Simulation summary

- scheelite-type BaWO4 [I41/a]: r²SCAN+U crystal density 6.33 g cm⁻³, ΔE vs. competing phases -86 meV per atom; vs lab value: density = 6.4 g/cm³ (tetragonal)
- Lu3HgN [Pm-3m]: DFT-r2SCAN bulk elastic modulus 108 GPa
- Cs3F6Y [I4/mmm]: DFT-HSE06 computed bandgap energy 7.31 eV
- Cu13Ni3 [Amm2]: DFT-r2SCAN ΔE vs. competing phases 29 meV per atom, DOS at EF 0.40 per eV per atom
- CrO5PZn [C2/c]: DFT-HSE06 V/N 11.3 Å^3/atom
- K2Se3Sn [P21/c]: r²SCAN+rVV10 net magnetization 0.00 μB per atom
- PZr3 [Cmcm]: DFT-r2SCAN G 55.9 GPa, modulus of elasticity in tension 146 GPa
- B2S4Sr [P21/c]: DFT-r2SCAN G 28 GPa, modulus of elasticity in tension 71 GPa
- Ni4O15V6 [C2/c]: DFT-r2SCAN enthalpy of formation -2.18 eV/atom
- CrCo6Ga5 [Cmmm]: DFT-r2SCAN net magnetization 0.00 μB per atom
- InMoZr2 [P4/mmm]: DFT-r2SCAN enthalpy of formation -0.28 eV/atom
- CaNbO4 [P21/c]: DFT-r2SCAN enthalpy of formation -2.87 eV/atom
- CdMg2Se3 [Cc]: DFT-r2SCAN crystal density 4.07 g cm⁻³, ΔE vs. competing phases 4 meV per atom, cohesive energy 3.24 eV/atom
- orthorhombic CaNbO3: r²SCAN+DMFT at 600 K, paramagnetic DMFT mass enhancement 1.35, Sommerfeld coefficient γ per formula unit from DMFT 7.1 mJ/(mol K²), largest equal-time local moment along one axis in DMFT 1.48 Bohr magnetons, DMFT long-time local moment along one axis in the paramagnetic state, maximum over sites 0.30 Bohr magnetons, paramagnetic DMFT band gap 0.0 eV
- AlCrFeO4 [Imma]: spin-polarised G₀W₀@HSE06 (with r²SCAN+U's spin-orbit coupling added) exchange splitting of the conduction band minimum from G0W0 on top of HSE06 including spin-orbit coupling 0.25 eV, G0W0(HSE06) quasiparticle gap including SOC 3.63 eV, separation between the CBM and the lowest empty d state in spin-orbit-corrected one-shot GW starting from HSE06 0.00 eV
- AlGeMn(110) [Fdd2]: DFT-r2SCAN surface energy per unit area 1.11 J/m^2